{"compound": "Ru growth on Ru(0001) by thermal ALD with sequential pulses of Ru(η6-ethylbenzene)(η4-1,3-cyclohexadiene) and HCHO", "system": "doses: 10 Pa for 2 s then 100 Pa for 10 s, with 5 s purges, PhEt: ethylbenzene, chd: 1,3-cyclohexadiene", "method": "a mean-field microkinetic model on optB88-vdW//rev-vdW-DF2 (worse than guessing on published processes)", "remark": "this model missed its lab check; the model has no sink for the precursor's carbon, so any that stays limits growth; no growth of Ru, with solid C favoured; that may be false, as this functional puts deposition too far uphill", "net Ru growth per cycle (300 °C) [atoms/nm²]": 0.053}